Simulation summary

Crystal & Symmetry & Functional & Calculated band gap [eV] \\
\hline
triclinic Ba$_{8}$Al$_{10}$O$_{5}$(BO$_{3}$)$_{12}$ & P$\bar{1}$ & HSE & 6.25 \\